Within DD-r2SCAN, a nearest-neighbor C_O–Si_Hf pair in baddeleyite-type hafnia (in its lowest form at each charge) (remark: not checked against measurements) is found to have an algebraically smallest eigenvalue of Pij, the elastic dipole tensor, in the +2 charge state with EF at the valence-band edge (positive if the crystal expands) of -10.4 eV, a middle eigenvalue of the elastic dipole tensor, charge state +2, EF at the valence band maximum (positive for lattice expansion) of -4.3 eV and a largest principal value of the elastic dipole tensor in charge state +2 with the Fermi level at the VBM (positive for lattice expansion) of 4.6 eV.
Within DD-r2SCAN, the N_O defect in c-indium(III) oxide (in its lowest form at each charge) (remark: the supercell may bias an open shell's anisotropy; not checked against measurements) is found to have an algebraically smallest eigenvalue of Pij, the elastic dipole tensor, in the +2 charge state with EF at the valence-band edge (positive if the crystal expands) of 2.8 eV, a middle eigenvalue of the elastic dipole tensor, charge state +2, EF at the valence band maximum (positive for lattice expansion) of 8.9 eV and a largest principal value of the elastic dipole tensor in charge state +2 with the Fermi level at the VBM (positive for lattice expansion) of 11.0 eV.
The V_Cu defect in θ-copper dialuminide was studied in DFT (r2SCAN) (remark: not checked against measurements), where its minimum principal component of the elastic dipole tensor (positive = expansive) equals -4.7 eV, its second-largest principal component of the elastic dipole tensor (positive if the defect expands the lattice) equals -3.9 eV and its elastic dipole tensor, max. principal value (> 0 for expansion) equals -3.9 eV.
A nearest-neighbor C_Si–H_i pair in β-silicon nitride (in its lowest form at each charge) was studied in DD-r2SCAN (remark: not checked against measurements), where its algebraically smallest eigenvalue of Pij, the elastic dipole tensor, in the -3 charge state with EF at the valence-band edge (positive if the crystal expands) equals -4.3 eV, its middle eigenvalue of the elastic dipole tensor, charge state -3, EF at the valence band maximum (positive for lattice expansion) equals 10.7 eV and its largest principal value of the elastic dipole tensor in charge state -3 with the Fermi level at the VBM (positive for lattice expansion) equals 20.7 eV.
Within DFT (r2SCAN), a nearest-neighbor B_Al–Mg_Al pair in wurtzite aluminum nitride [P63mc] (in its lowest form at each charge) (remark: not checked against measurements) is found to have a lowest principal elastic dipole moment at charge 0 (positive sign: defect expands the lattice) of -2.9 eV, an intermediate principal elastic dipole component, charge 0 (sign convention: positive = expansive) of -2.6 eV and a largest eigenvalue of the defect force-dipole tensor at charge 0 (positive when the defect expands the lattice) of 7.3 eV.
The Cu_i defect in θ-aluminum oxide [C2/m] (in the lowest form on its migration path) was studied in DFT-PBEsol (remark: not checked against measurements), where its algebraically smallest eigenvalue of Pij, the elastic dipole tensor, in the +1 charge state with EF at the valence-band edge (positive if the crystal expands) equals 10.1 eV, its middle eigenvalue of the elastic dipole tensor, charge state +1, EF at the valence band maximum (positive for lattice expansion) equals 11.5 eV and its largest principal value of the elastic dipole tensor in charge state +1 with the Fermi level at the VBM (positive for lattice expansion) equals 19.2 eV.
As on Si's site next to interstitial C in diamond cubic Si [Fd-3m] (in its lowest form at each charge) was studied in DFT (r2SCAN), where its lowest principal elastic dipole moment at charge 0 (positive sign: defect expands the lattice) equals -3.7 eV, its intermediate principal elastic dipole component, charge 0 (sign convention: positive = expansive) equals 4.0 eV and its largest eigenvalue of the defect force-dipole tensor at charge 0 (positive when the defect expands the lattice) equals 15.7 eV.
The Li_i defect in IGZO [P2/m] (with its cations ordered, in the lowest form on its migration path) was studied in hybrid DFT (HSE06) (remark: a rival form or path lies close; not checked against measurements), where its algebraically smallest eigenvalue of Pij, the elastic dipole tensor, in the +1 charge state with EF at the valence-band edge (positive if the crystal expands) equals 2.2 eV, its middle eigenvalue of the elastic dipole tensor, charge state +1, EF at the valence band maximum (positive for lattice expansion) equals 4.3 eV and its largest principal value of the elastic dipole tensor in charge state +1 with the Fermi level at the VBM (positive for lattice expansion) equals 9.6 eV.